Crystal	Space group	Theory	Result
SrMg2Au2Zn2	R-3m	DFT-r2SCAN	reflectivity at 450 nm 53 %; reflectivity at 550 nm 68 %; reflectivity at 633 nm 75 %; reflectivity at 650 nm 75 %
CuAuZn6	P-1	DFT-r2SCAN	interband part of Im ε(ω) at a photon energy of 3 eV 17; interband part of Im ε(ω) at a photon energy of 5 eV 4.1
CaRh$_{3}$B$_{2}$	P6/mmm	DFT-r2SCAN	electronic density of states at the Fermi level N(E$_{F}$) 0.18 per eV per atom
Rb$_{4}$La$_{3}$CeO$_{8}$	R-3m	r²SCAN+U shifted to the HSE06 gap	refractive index extrapolated to infinite wavelength 1.83; electronic part of the relative permittivity (ε$_{el}$) 3.36; RI at 589 nm 1.87; birefringence in the long-wavelength limit 0.076; Δn(589 nm) 0.079; direct optical absorption onset E$_{onset}$ at 1 μm⁻¹ 3.58 eV
BaMgAlSi2	I-4m2	DFT-r2SCAN	color coordinate L* 75; CIELAB a* 0.00; CIE b* -4; CIELAB chroma C* 5
C$_{4}$H$_{10}$Cl$_{3}$N$_{2}$O$_{2}$U	P-1	r²SCAN+rVV10	single-crystal elastic constant C44 12.1 GPa; single-crystal elastic constant C55 3.5 GPa; single-crystal elastic constant C66 12.2 GPa; single-crystal elastic constant C14 0.7 GPa; single-crystal elastic constant C15 3.2 GPa; single-crystal elastic constant C16 0.4 GPa
LaRu2GeSi	I4mm	DFT-r2SCAN	bulk elastic modulus 125 GPa
Mg$_{8}$Rh$_{2}$Ga	C2/m	DFT-r2SCAN	electronic density of states at the Fermi level N(E$_{F}$) 0.29 per eV per atom
Cu$_{7}$Au$_{3}$Al$_{4}$	C2/m	DFT-r2SCAN	interband part of Im ε(ω) at a photon energy of 3 eV 13; interband part of Im ε(ω) at a photon energy of 5 eV 5.4
AcLaAs2	R-3m	r²SCAN+rVV10	conduction-band effective mass 0.17 m_0
RbS$_{2}$AtO$_{8}$	C2/m	r²SCAN shifted to the HSE06 gap	refractive index extrapolated to infinite wavelength 1.71; electronic part of the relative permittivity (ε$_{el}$) 2.92; RI at 589 nm 1.75; birefringence in the long-wavelength limit 0.275; Δn(589 nm) 0.312; Abbe number V$_{d}$ 25
RbCrUO$_{6}$(NO$_{3}$)	P2$_{1}$/c	DFT-r2SCAN	shear modulus 8.5 GPa; elastic modulus 22.5 GPa; Poisson ratio 0.32; ρ$_{calc}$ 3.98 g/cc; inverse volume compressibility 19.9 GPa; A^U 2.1